pristine (100) facet of Cu, ordered monolayer of the alcohol C10H5F17O (R-OH → RO* + ½ H2, R = 1H,1H,2H,2H-perfluorodecyl), 2.63 × 10¹⁴ molecules/cm², 1 per cell by BEEF-vdW on rev-vdW-DF2 geometries (remark: not checked against measurements) → reaction energy per molecule (from the uncoated surface and the gas, negative if favourable) -0.91 eV, work function of the uncoated surface 4.74 eV